Calculated properties

MACE-MPA-0 (machine-learned potential) gives rhombohedral TiAlN2 (R-3m) a volume of 9.1 Å³/atom.